Q: What does r2SCAN on r2SCAN+rVV10 geometries give for an Ir atom (bonded to 5 C, and to O and 3 Ir of the surface) of intact adsorbed (1,3-cyclohexadiene)(methylcyclopentadienyl)iridium on Ir(111), with a quarter layer of O in fcc hollows (2×2) (coverage 0.98 per nm²) (remark: partly dissociated, with a bond stretched by over 18%; a bond of the surface opens)?
A: The Bader atomic charge q(Ir) in the electronic ground state is 0.55 e, the q_Bader(Ir) with the core hole (hole charge included) is 0.37 e and the Bader electrons gained by the adsorbate upon core-hole creation (overestimates the charge transfer) is 1.00.

Q: What does r2SCAN give for Ir diffusion via vacancies in Ni₃Si (space group Pm3̄m) (substitutional on the Ni site, paired with V_Ni)?
A: The Q_Bader(Ir), lowest-energy state is -1.20 e, the magnetic moment of Ir in the lowest-energy state is 0.04 μ_B, the ground-state relaxation volume is 2.2 Å3, the closest Ir-Si contact in the lowest-energy structure is 2.48 angstrom and the closest Ir-Ni contact in the lowest-energy structure is 2.52 angstrom.

Q: What does r2SCAN give for an extra Ir atom in amorphous sp²-bonded BN (charge 0, mean over cells) (remark: the glass is a bond-switching model)?
A: The Bader charge of Ir at the transition state of migration is 0.09 e, the total magnetization at the diffusion saddle point is 1 μ_B, the nearest-neighbour distance of Ir at the migration saddle point is 2.05 angstrom and the strain energy of the glass at the transition state of migration is -0.93 eV.

Task: estimate the r2SCAN result for Ir_i in amorphous La₂O₃ (charge state +1, averaged over cells) (remark: a learned potential made the glass).
Answer: Bader charge of Ir at the transition state of migration 0.35 e, total magnetization at the diffusion saddle point 0.7 μ_B, nearest-neighbour distance of Ir at the migration saddle point 2.02 angstrom and strain energy of the glass at the transition state of migration 1.08 eV

Task: estimate the r2SCAN result for Ir migration by the vacancy mechanism in TiSi2 (space group Cmcm) (on Ti's site, paired with a vacancy of Ti, axes a < c < b).
Answer: Q_Bader(Ir), lowest-energy state -1.83 e, magnetic moment of Ir in the lowest-energy state 0 μ_B, ground-state relaxation volume -2.0 Å3 and closest Ir-Si contact in the lowest-energy structure 2.38 angstrom

Task: estimate the r2SCAN result for an added Ir atom in ZrC (space group Fm3̄m) (C-site kick-out, with the displaced C kept in the cell).
Answer: QTAIM atomic charge q(Ir) -1.33 e, Ir magnetic moment 0 μ_B, defect relaxation volume 23.2 Å3, shortest Ir-C interatomic distance 2.08 angstrom and shortest Ir-Zr interatomic distance 2.54 angstrom

Q: What does r2SCAN give for an extra Ir atom in amorphous Ta2O5 (charge 0, mean over cells' lowest sites) (remark: a learned potential made the glass)?
A: The Bader effective charge of Ir, positive for electron loss is 0.23 e and the total magnetization is 1 μ_B.